{"formula": "LiH2OCl", "sg": "Pmma", "xc": "r2SCAN+rVV10", "theoretical largest gap near E_F [eV]": 6.092, "theoretical occupied-unoccupied gap [eV]": 6.092}
{"formula": "Sn4Pb2Se5Te", "sg": "P3m1", "case": "Sb-on-Sn substitution (site 2 of 4), 1/12 substitution", "xc": "GGA-PBEsol", "energy of substitution [eV]": 0.9}
{"formula": "SrMnNiAs2", "sg": "I-4m2", "xc": "GGA-PBEsol", "DOS near E_F (about ±0.4 eV) [states/eV per atom]": 0.700, "near-E_F spin polarization [%]": 14.07, "max. atomic spin moment m_s [μB]": 2.824}
{"formula": "Ag2Ta3", "sg": "I4/mmm", "xc": "GGA-PBEsol", "formation energy [eV/atom]": 0.1}
{"formula": "Re2WNi12", "sg": "I4/m", "xc": "HISS+SOC", "remark": "doubtful: it includes the strain energy of another functional's geometry", "ΔH_mix relative to ReNi4 (I4/m) and WNi4 (I4/m) [meV per atom]": -1.422}
{"formula": "Ba4SiGe(11-20) surface", "sg": "R-3m", "case": "11.1 Å slab", "xc": "DFT-LDA", "remark": "doubtful: it includes the strain energy of another functional's geometry", "γ_surf [J/m2]": 0.5}
{"formula": "MgTl2SiTe4", "sg": "I-42m", "xc": "HSE", "mean atomic volume [Å³ per atom]": 32}
{"formula": "Ga3InSe3S", "case": "neutral antisite Ga on the In sublattice in a sheet, 32-site supercell, all Δμ = 0 relative to the elemental phases", "xc": "PET-OMAD-S+D3(BJ) (machine-learned potential)", "E_f [eV]": -0.4}